Calculated properties

1. Sn2BrF3 (space group #63): HSE computed smallest valence-to-conduction band separation at the same k-point 3.44 eV
2. Li2CdSiO4 (space group #121): r²SCAN computed smallest valence-to-conduction band separation at the same k-point 3.96 eV
3. alpha-LiAlO2 (space group #166): HSE computed smallest valence-to-conduction band separation at the same k-point 8.61 eV
4. ZrI2Cl (space group #59): HSE computed smallest valence-to-conduction band separation at the same k-point 1.10 eV